First-principles data

InNTi2 in R-3m by r2SCAN+SOC => density of states N(E) averaged over approximately E_F ± 0.4 eV 0.557 states/eV per atom
Al6MoZr in P4/mmm, zirconium-site yttrium, 1-in-4 replacement by r2SCAN => density of states N(E) averaged over approximately E_F ± 0.4 eV 0.330 states/eV per atom
Co5In2Ni in I4/mmm by PBEsol => density of states N(E) averaged over approximately E_F ± 0.4 eV 1.440 states/eV per atom, DOS spin polarization near E_F -75.78 %, maximum site-projected spin moment 1.389 μ_B
AgGa12Y3 in P4/mmm by LDA => density of states N(E) averaged over approximately E_F ± 0.4 eV 0.343 states/eV per atom
NiSSe in P2_13, nickel-site palladium, 1-in-8 replacement by MVS => density of states N(E) averaged over approximately E_F ± 0.4 eV 0.712 states/eV per atom
CsGaP in Immm by HSE03 => density of states N(E) averaged over approximately E_F ± 0.4 eV 0.136 states/eV per atom
GaNb4Se2Te6 in Imm2, neutral niobium monovacancy (next to 3 Nb, 1 Se and 5 Te), supercell size: 26 atoms by HSE06 => density of states N(E) averaged over approximately E_F ± 0.4 eV 0.383 states/eV per atom
TiTa5C3 in R3, Mo substituting for Ta (site 2 of 3), 1 in 20 by r2SCAN+SOC => density of states N(E) averaged over approximately E_F ± 0.4 eV 0.380 states/eV per atom